Computed values

Q: What does DFT-HSE06 give for Si5C3SnGe (Cm)?
A: The formation enthalpy is 0.2 eV/atom.

Task: estimate the WC result for monoclinic ordered Zr0.25Ti0.75Si (Cm, #8) (+1% uniaxial strain along [100]).
Answer: calculated band gap 0.0 eV

Task: estimate the DFT-r2SCAN result for Pd2Ni4AgAuSn4 (Immm).
Answer: formation enthalpy -0.1 eV/atom

Q: What does DFT-r2SCAN give for monoclinic Cu2ZnSiS3Se (Cm, #8)?
A: The hole conductivity effective mass (directional harmonic mean) is 0.585 m₀.

Q: What does DFT-PBEsol give for monoclinic MgLi2SnSSe3 (Cm, #8) (remark: without LO-TO splitting)?
A: The maximum zone-center phonon frequency (no LO-TO splitting) is 376 cm^-1.

Task: estimate the BEEF-vdW result for orthorhombic ordered TaGe0.25Si1.75 (Pmm2, #25) (on the lattice of W4GeSi7).
Answer: calculated band gap 0.0 eV

Task: estimate the GW (G₀W₀@HSE06) result for orthorhombic ordered RbBr0.75I0.25 (Cmmm, #65).
Answer: calculated band gap 6.5 eV

Q: What does DFT-PBEsol give for trigonal Ti5VAl2C4 (P-3m1, #164)?
A: The wavenumber of the lowest-lying optical phonon at the Brillouin zone centre (negative if imaginary) is 77.65 cm^-1, the e-ph resistivity at 300 K (I ∥ ab) is 16.10 micro-ohm cm, the phonon-limited resistivity along the c axis at 300 K is 53.71 micro-ohm cm, the λ_ep is 0.182 and the electronic mean free path at T = 300 K is 10.80 nm.

Task: estimate the WC result for InGa2B2P5 (R3m) (remark: doubtful: the gap is so narrow that the bands may be crossed or inverted).
Answer: calculated direct band gap 0.231 eV

Q: What does GAM give for cubic KAg3TiSe4 (P-43m, #215)?
A: The wavenumber of the lowest-lying optical phonon at the Brillouin zone centre (negative if imaginary) is 31.63 cm^-1, the one-third of the trace of the high-frequency dielectric tensor is 4.996, the mean long-wavelength refractive index is 2.235 and the birefringence (n_e − n_o) is 0.000.

Q: What does WC give for orthorhombic W3Zn2CdAl6 (Fmmm, #69)?
A: The density of states within about 0.4 eV of the Fermi energy is 0.137 states/eV per atom.

Task: estimate the MS0 result for NiPdSi4 (P4/mmm).
Answer: mean atomic volume 14 Å3/atom